Calculated properties

HSE06 gives Bi substituting for Te (6-fold site) in CsYZnTe3 (Cmcm) (1 in 18) a calculated max. energy gap near EF of 1.507 eV and a calculated E_LUMO − E_HOMO of 0.000 eV.
vdW-DF predicts that the (10-11) surface of In2Te3 (R-3c) (6.1 Å film) (remark: doubtful: it includes the strain energy of another functional's geometry) has a surface energy of 0.05 J m⁻².